First-principles data

crystal	case	method	remark	result
germanium (100) surface in the 2×1 reconstruction with one chlorine atom at each end of every dimer	etch step (*Ge)2(*GeCl)GeCl + HF(g) → (*Ge)2GeClF + *GeHCl (HF breaking the Ge-Ge dimer bond), cell area 1.28 nm²	r2SCAN+rVV10	-	Ge-F distance at the transition state (a bond that the reaction forms) 2.09 Å; Ge-H distance at the transition state (a bond that the reaction forms) 2.00 Å; F-H distance at the transition state (a bond that the reaction breaks) 1.02 Å; Ge-Ge distance at the transition state (a bond that the reaction breaks) 3.26 Å
Si(111) with one H on each top Si atom	etch step (*Si)GeH(OH)2 + HF(g) → *SiH + GeHF(OH)2(g) (HF breaking the last Ge-Si back bond), 1.15 nm² supercell	r2SCAN+rVV10	-	Ge-F distance at the transition state (a bond that the reaction forms) 2.10 Å; Si-H distance at the transition state (a bond that the reaction forms) 1.72 Å; F-H distance at the transition state (a bond that the reaction breaks) 1.33 Å; Ge-Si distance at the transition state (a bond that the reaction breaks) 2.78 Å; lower bound on the transition state's imaginary frequency 918 cm-1
Si<sub>0.5</sub>Ge<sub>0.5</sub>(100)-(2×1) with its dimer atoms each bearing one H	etch step (*Ge)2(*SiH)GeF + HF(g) + H2O(g) → (*Ge)(*SiH)GeF2 + *GeH + H2O(g) (HF breaking the Ge-Ge back bond, with H2O as the proton's relay), 1.22 nm² supercell	r2SCAN+rVV10	one random arrangement of the alloy	Ge-F distance at the transition state (a bond that the reaction forms) 1.81 Å; O-H distance at the transition state (a bond that the reaction forms) 1.00 Å; Ge-H distance at the transition state (a bond that the reaction forms) 1.83 Å; F-H distance at the transition state (a bond that the reaction breaks) 1.54 Å; O-H distance at the transition state (a bond that the reaction breaks) 1.22 Å; Ge-Ge distance at the transition state (a bond that the reaction breaks) 3.23 Å